Calculated properties

Within DFT (r2SCAN), BaGaIO<sub>6</sub> (P312) is found to have a K<sub>0</sub> of 98 GPa.

Within hybrid DFT (HSE06), K<sub>3</sub>MnCrO<sub>8</sub> (R3m) is found to have a computed bandgap energy of 2.0 eV.

Sr<sub>2</sub>CrNpO<sub>6</sub> (P-1) was studied in r2SCAN+U, where its V<sub>zz</sub>(Sr) equals -3.80 ×10²¹ V/m², its η of the EFG at Sr equals 0.43, its size of the Sr NMR quadrupolar coupling C<sub>Q</sub> equals 28.0 MHz, its frequency of the uppermost Sr NQR line equals 4.60 MHz, its V<sub>zz</sub>(Cr) equals -0.46 ×10²¹ V/m² and its η of the EFG at Cr equals 0.51.

Within DFT (r2SCAN), Ba<sub>3</sub>BiRu<sub>2</sub>O<sub>9</sub> (P-3m1) is found to have a 5p-projected electron count per Ba site in the occupied bands of 5.9, a band center ε_5p − E<sub>F</sub> of occupied Ba states of -12.28 eV, a 6s-projected electron count per Bi site in the occupied bands of 1.6, a band center ε_6s − E<sub>F</sub> of occupied Bi states of -8.82 eV, a 6p-projected electron count per Bi site in the occupied bands of 1.2 and a band center ε_6p − E<sub>F</sub> of occupied Bi states of -5.74 eV.

Within DFT (r2SCAN), Sc<sub>4</sub>SnSbN (Cmcm) is found to have a 5s-projected electron count per Sb site in the occupied bands of 1.6, a band center ε_5s − E<sub>F</sub> of occupied Sb states of -10.33 eV, a 5p-projected electron count per Sb site in the occupied bands of 4.0, a band center ε_5p − E<sub>F</sub> of occupied Sb states of -3.45 eV, a 2p-projected electron count per N site in the occupied bands of 4.2 and a band center ε_2p − E<sub>F</sub> of occupied N states of -4.59 eV.

Mg14NiMnO16 (Pmmm) was studied in r2SCAN+U, where its VB1–VB2 splitting in the spin channel of the VBM equals 0.12 eV.

Al<sub>2</sub>PuCmO<sub>6</sub> (Cm) was studied in r2SCAN+U, where its total magnetization equals 2 μB per formula unit and its magnetic polarization J equals 0.22 T.

Within DFT (r2SCAN), NaHI<sub>2</sub>O<sub>6</sub> (C2/c) is found to have a hull distance of 74 meV/atom, a crystal binding energy relative to isolated atoms of 2.94 eV atom⁻¹, a theoretical density of 3.81 g/cm3 and an E<sub>form</sub> (SOC) of -0.635 eV atom⁻¹.

Within r2SCAN+rVV10, CsMnZrS<sub>3</sub> (Cmcm) is found to have a size of the Mn NMR quadrupolar coupling C<sub>Q</sub> of 31.7 MHz, a frequency of the uppermost Mn NQR line of 9.43 MHz, a V<sub>zz</sub>(Zr) of 2.27 ×10²¹ V/m², a η of the EFG at Zr of 0.33, a size of the Zr NMR quadrupolar coupling C<sub>Q</sub> of 9.64 MHz and a frequency of the uppermost Zr NQR line of 2.83 MHz.

HfNbTe<sub>4</sub> (C2/m) was studied in r2SCAN+rVV10, where its Fermi-level density of states g(E<sub>F</sub>) in the presence of SOC equals 0.52 per eV per atom.

Within DFT (r2SCAN), Ca<sub>2</sub>Pd<sub>6</sub>BiSb (C2/m) is found to have an avg. Bader charge (Ca) of 1.41 e, an avg. Bader charge (Pd) of -0.48 e, an avg. Bader charge (Bi) of -0.01 e and an avg. Bader charge (Sb) of 0.08 e.

ordered Hf<sub>0.5</sub>Ti<sub>0.5</sub>Rh (P4/mmm) was studied in DFT (r2SCAN), where its reflectance dip wavelength equals 440 nm and its reflectance at the local minimum of the reflection spectrum equals 44 %.